Relaxed structures from a DFT study of Hg on Mg's site in MgO (Fm-3m)

They can include metastable forms and reference structures, such as a clean host or a free molecule. Learned potentials proposed many of the starting structures, and made any amorphous part.

A periodic cell (HgMg79O80), relaxed in HSE06:
160
Lattice="4.2038 8.4076 -8.4076 8.4076 8.4076 4.2038 8.4076 -8.4076 4.2038" pbc="T T T"
Mg 4.203 6.281 -6.283
O 6.302 6.309 -6.31
Mg 6.329 8.408 -6.282
O 8.425 8.408 -6.291
O 8.39 2.116 -4.207
Mg 10.486 2.127 -4.206
O 2.102 4.204 -4.205
Mg 4.202 4.198 -4.198
O 6.303 4.207 -4.205
Mg 8.401 4.21 -4.207
O 10.496 4.222 -4.206
O 4.202 6.292 -4.187
Mg 6.303 6.306 -4.199
O 8.404 6.307 -4.206
Mg 10.504 6.311 -4.205
O 6.317 8.408 -4.187
Mg 8.411 8.408 -4.199
O 10.512 8.408 -4.201
O 8.404 10.508 -4.206
Mg 10.504 10.504 -4.205
O 10.496 12.593 -4.206
Mg 6.306 0 -2.103
O 8.391 0 -2.092
Mg 10.486 0 -2.08
O 2.099 2.098 -2.098
Mg 4.21 2.102 -2.1
O 6.306 2.104 -2.103
Mg 8.403 2.102 -2.106
O 10.514 2.098 -2.108
Mg 12.611 2.127 -2.079
O 14.709 2.098 -2.107
O 4.204 4.2 -2.1
Mg 6.306 4.204 -2.103
O 8.408 4.2 -2.106
Mg 10.51 4.21 -2.104
O 12.611 4.222 -2.089
Mg 14.713 4.21 -2.103
O 6.306 6.303 -2.103
Mg 8.408 6.299 -2.108
O 10.51 6.308 -2.105
Mg 12.612 6.311 -2.097
O 14.711 6.308 -2.103
Mg 16.811 6.306 -2.103
Mg 6.306 8.408 -2.103
O 8.412 8.408 -2.11
Mg 10.517 8.408 -2.107
O 12.616 8.408 -2.105
Mg 14.71 8.408 -2.11
Mg 8.408 10.516 -2.108
O 10.51 10.507 -2.105
Mg 12.612 10.504 -2.097
O 14.711 10.507 -2.103
Mg 10.51 12.606 -2.104
O 12.611 12.593 -2.089
Mg 14.713 12.606 -2.103
O 12.611 0 -1.938
Mg 8.411 8.408 -0.053
Mg 6.312 -2.109 -0.001
O 8.409 -2.1 -0.006
Mg 10.51 -2.102 0.004
Hg 0.001 0 -0.001
O 2.267 0 0
Mg 4.256 0 0.002
O 6.313 0 0.003
Mg 8.403 0 0.002
O 10.494 0 0.016
Mg 2.126 2.127 0
O 4.222 2.116 0.001
Mg 6.312 2.109 -0.001
O 8.409 2.1 -0.005
Mg 10.51 2.102 0.004
O 12.61 2.116 0.017
Mg 14.711 2.102 0.004
Mg 4.212 4.21 0.001
O 6.309 4.207 -0.001
Mg 8.41 4.198 -0.008
O 10.51 4.204 -0.001
Mg 12.61 4.21 0.006
O 14.711 4.2 -0.001
Mg 16.808 4.198 -0.003
Mg 6.309 6.306 -0.006
O 8.41 6.292 -0.019
Mg 10.51 6.306 -0.006
O 12.611 6.307 0.003
Mg 14.708 6.299 -0.001
O 16.798 6.292 -0.003
Mg 18.894 6.281 -0.002
O 10.526 8.408 -0.018
Mg 12.618 8.408 -0.004
O 14.707 8.408 -0.005
Mg 16.764 8.408 -0.004
O 18.753 8.408 -0.002
Mg 10.51 10.51 -0.006
O 12.611 10.508 0.003
Mg 14.709 10.517 -0.001
Mg 12.609 0 0.051
O 8.409 8.408 1.936
O 4.204 -4.204 2.101
Mg 6.307 -4.198 2.101
O 8.409 -4.185 2.087
Mg 10.51 -4.198 2.102
Mg 4.209 -2.102 2.101
O 6.309 -2.1 2.101
Mg 8.408 -2.097 2.095
O 10.51 -2.1 2.103
Mg 12.612 -2.109 2.106
Mg 6.31 0 2.108
O 8.404 0 2.103
Mg 10.503 0 2.105
O 12.608 0 2.107
Mg 4.21 2.102 2.101
O 6.309 2.1 2.101
Mg 8.408 2.097 2.095
O 10.51 2.1 2.103
Mg 12.612 2.109 2.106
O 14.714 2.104 2.101
O 4.204 4.204 2.101
Mg 6.307 4.198 2.101
O 8.409 4.185 2.087
Mg 10.51 4.198 2.102
O 12.612 4.207 2.104
Mg 14.714 4.204 2.101
O 16.816 4.207 2.098
O 6.311 6.309 2.104
Mg 8.409 6.281 2.077
O 10.506 6.309 2.105
Mg 12.617 6.306 2.104
O 14.714 6.304 2.101
Mg 16.81 6.306 2.098
O 18.921 6.309 2.096
Mg 10.535 8.408 2.078
O 12.629 8.408 2.09
O 8.408 -6.14 4.203
O 10.524 -4.185 4.204
Mg 8.408 -4.15 4.203
O 8.408 -2.091 4.203
Mg 10.516 -2.096 4.203
O 12.616 -2.101 4.203
Mg 8.408 0 4.203
O 10.508 0 4.199
Mg 12.609 0 4.197
O 14.703 0 4.185
O 8.408 2.091 4.203
Mg 10.516 2.097 4.203
O 12.616 2.1 4.203
Mg 14.717 2.102 4.197
O 16.818 2.116 4.185
Mg 8.408 4.15 4.203
O 10.524 4.185 4.203
Mg 12.619 4.198 4.205
O 14.717 4.2 4.203
Mg 16.817 4.209 4.196
O 8.408 6.14 4.203
Mg 10.534 6.281 4.204
O 12.63 6.292 4.205
O 12.595 0 6.289
Mg 14.691 0 6.28
Mg 12.607 2.102 6.304
O 14.718 2.098 6.308
Mg 16.817 2.127 6.281

A periodic cell (HgMg79O80, charge -1, net moment 1 μB), relaxed in HSE06:
160
Lattice="4.2038 8.4076 -8.4076 8.4076 8.4076 4.2038 8.4076 -8.4076 4.2038" pbc="T T T"
Mg 4.203 6.301 -6.303
O 6.306 6.304 -6.306
Mg 6.308 8.408 -6.302
O 8.438 8.408 -6.278
O 8.376 2.127 -4.208
Mg 10.506 2.107 -4.206
O 2.102 4.204 -4.205
Mg 4.2 4.2 -4.198
O 6.302 4.209 -4.204
Mg 8.401 4.208 -4.209
O 10.484 4.237 -4.206
O 4.201 6.28 -4.173
Mg 6.297 6.309 -4.203
O 8.402 6.307 -4.205
Mg 10.498 6.313 -4.206
O 6.326 8.408 -4.174
Mg 8.406 8.408 -4.202
O 10.514 8.408 -4.199
O 8.402 10.508 -4.205
Mg 10.498 10.503 -4.206
O 10.484 12.578 -4.206
Mg 6.306 0 -2.103
O 8.377 0 -2.083
Mg 10.505 0 -2.101
O 2.104 2.103 -2.102
Mg 4.207 2.098 -2.094
O 6.306 2.106 -2.103
Mg 8.406 2.098 -2.112
O 10.509 2.103 -2.104
Mg 12.611 2.107 -2.099
O 14.713 2.103 -2.102
O 4.205 4.199 -2.098
Mg 6.306 4.204 -2.103
O 8.407 4.199 -2.107
Mg 10.514 4.207 -2.108
O 12.611 4.237 -2.077
Mg 14.709 4.207 -2.107
O 6.306 6.302 -2.103
Mg 8.408 6.293 -2.112
O 10.511 6.31 -2.108
Mg 12.611 6.313 -2.091
O 14.709 6.31 -2.104
Mg 16.814 6.309 -2.099
Mg 6.306 8.408 -2.103
O 8.415 8.408 -2.117
Mg 10.521 8.408 -2.108
O 12.618 8.408 -2.107
Mg 14.708 8.408 -2.114
Mg 8.408 10.523 -2.112
O 10.511 10.505 -2.108
Mg 12.611 10.503 -2.091
O 14.709 10.505 -2.104
Mg 16.814 10.507 -2.099
Mg 10.514 12.608 -2.108
O 12.611 12.579 -2.077
Mg 14.709 12.608 -2.107
O 12.61 0 -1.842
Mg 8.413 8.408 -0.083
Mg 6.315 -2.115 -0.001
O 8.408 -2.1 -0.008
Mg 10.514 -2.099 0.001
Hg 0 0.001 0
O 2.363 0 0.001
Mg 4.287 0 0.004
O 6.321 0 0.006
Mg 8.406 0 -0.003
O 10.481 0 0.029
Mg 2.106 2.107 0
O 4.237 2.127 0.002
Mg 6.315 2.115 -0.001
O 8.408 2.1 -0.008
Mg 10.514 2.099 0.001
O 12.609 2.127 0.031
Mg 14.705 2.098 0.001
Mg 4.211 4.208 0.003
O 6.311 4.209 -0.002
Mg 8.412 4.2 -0.008
O 10.51 4.204 -0.001
Mg 12.608 4.208 0.006
O 14.709 4.199 0
Mg 16.809 4.2 -0.005
Mg 6.315 6.309 -0.003
O 8.412 6.28 -0.033
Mg 10.506 6.309 -0.003
O 12.612 6.307 0.006
Mg 14.705 6.293 -0.001
O 16.783 6.28 -0.004
Mg 18.914 6.301 -0.002
O 10.539 8.408 -0.031
Mg 12.614 8.408 0.001
O 14.699 8.408 -0.008
Mg 16.733 8.408 -0.006
O 18.657 8.408 -0.003
Mg 10.506 10.507 -0.003
O 12.612 10.508 0.006
Mg 14.705 10.523 -0.001
Mg 12.607 0 0.082
O 8.411 8.408 1.841
O 4.204 -4.204 2.101
Mg 6.311 -4.201 2.105
O 8.409 -4.171 2.075
Mg 10.506 -4.201 2.106
Mg 4.206 -2.099 2.097
O 6.311 -2.098 2.102
Mg 8.409 -2.095 2.089
O 10.509 -2.098 2.105
Mg 12.612 -2.115 2.11
Mg 6.312 0 2.112
O 8.402 0 2.105
Mg 10.499 0 2.106
O 12.605 0 2.115
Mg 4.206 2.099 2.097
O 6.311 2.098 2.102
Mg 8.409 2.095 2.089
O 10.509 2.098 2.105
Mg 12.612 2.115 2.11
O 14.714 2.106 2.101
O 4.204 4.204 2.101
Mg 6.311 4.201 2.105
O 8.409 4.171 2.075
Mg 10.506 4.201 2.106
O 12.613 4.209 2.105
Mg 14.714 4.204 2.101
O 16.815 4.209 2.096
O 6.307 6.304 2.1
Mg 8.409 6.301 2.097
O 10.511 6.304 2.101
Mg 12.614 6.309 2.11
O 14.714 6.302 2.101
Mg 16.814 6.309 2.092
O 18.917 6.304 2.1
Mg 10.514 8.408 2.099
O 12.643 8.408 2.081
O 8.408 -6.043 4.203
O 10.536 -4.171 4.204
Mg 8.408 -4.118 4.203
O 8.408 -2.081 4.203
Mg 10.522 -2.095 4.204
O 12.618 -2.1 4.203
Mg 8.408 0 4.203
O 10.506 0 4.196
Mg 12.614 0 4.2
O 14.694 0 4.172
O 8.408 2.081 4.203
Mg 10.522 2.095 4.204
O 12.618 2.1 4.203
Mg 14.723 2.098 4.201
O 16.819 2.127 4.171
Mg 8.408 4.119 4.203
O 10.536 4.171 4.204
Mg 12.619 4.2 4.207
O 14.718 4.199 4.202
Mg 16.82 4.208 4.196
O 8.408 6.044 4.203
Mg 10.514 6.301 4.204
O 12.644 6.28 4.206
O 12.582 0 6.276
Mg 14.712 0 6.3
O 14.715 2.103 6.304
Mg 16.817 2.107 6.301
